First-principles data

Formula  Symmetry  Case  Method  Magnetic moment [μB per atom]
VOBr2 (vanadyl dibromide)  Immm  ferromagnetic  rev-vdW-DF2  0.25
TiMoCo3Pt3  P-4m2  -  DFT-PBEsol  0.35